- Al2CuAgSe4 (#121): DFT-PBEsol incompressibility 68 GPa
- SnNi5 (#65): DFT-HSE06 density of electronic states g(E) within roughly 0.2 eV on either side of the Fermi level 0.271 states/eV per atom, spin polarisation near the Fermi level -6.05 %, max. atomic spin moment ms 0.877 Bohr magnetons
- FeSr4SbO8 (#65), O-site N (next to 1 Fe), 1 out of 16: SCAN+rVV10 (remark: not the ground state) theoretical max. energy gap near EF 1.348 eV, theoretical ε(lowest unoccupied) − ε(highest occupied) 1.348 eV
- WTaS2Se2, Se-site Br (next to 1 Ta and 2 W) in a sheet, 1 out of 12: r²SCAN+SOC (remark: doubtful) E_vac − EF 5.8 eV
- In2O3(001) surface (#12), 19.8-Å-thick slab: DFT-r2SCAN valence band maximum below the vacuum level 6.7 eV [experimental value: In2O3 (Ia-3): ionisation energy = 8.15 eV]
- Ti3Nb2C5 (#166): SG4 density of electronic states g(E) within roughly 0.4 eV on either side of the Fermi level 0.299 states/eV per atom
- Ba5Sr4 (I4/mmm), neutral Ba vacancy (next to 8 Ba), 27-atom cell, Ba-rich: PET-OMat-S (machine-learned potential) formation enthalpy 0.8 eV
- Pt3Ni, (100) film, about 8 Å thick, with Co for the outermost Ni: HISS density of electronic states g(E) within roughly 0.2 eV on either side of the Fermi level 0.337 states/eV per atom, spin polarisation near the Fermi level -23.04 %, max. atomic spin moment ms 2.605 Bohr magnetons
- In2Ca2Sr2N(110) surface (#141), 3.6-Å-thick slab: DFT-PBEsol theoretical band gap Eg 0.0 eV
- Y6FeSn2 (P-62m), (10-10) surface, 7.0 Å film: vdW-DF2 E_vac − EF 2.9 eV
- InGa4P4Sb (Imm2), (100) surface, 4.0 Å film: DFT-HSE06 theoretical band gap Eg 2.3 eV
- Pd2ScY (#225): vdW-DF3-opt1 density of electronic states g(E) within roughly 0.2 eV on either side of the Fermi level 0.672 states/eV per atom, average band velocity magnitude at EF 5.952 10⁵ m/s
- Zn4TaZr5 (#123), neutral Zr vacancy (site 1 of 3), 40-atom supercell, elemental reference states: r²SCAN+D3(BJ)-ATM (remark: doubtful: it includes the strain energy of another functional's geometry) formation enthalpy 2.5 eV
- Ni2Cu3Co3 (#10): DFT-PBEsol magnetization M 0.7 μB/atom
- Au6GeBi2(0001) surface (#164), 17.4-Å-thick slab: DFT-r2SCAN E_vac − EF 4.7 eV
- CaSr4Ba(110) surface (#123), 10.0-Å-thick slab: DFT-HSE06 (remark: doubtful: the cells may differ in a second way, such as a distortion that only some of them made, so their differences needn't come from the stated change) E_vac − EF 2.5 eV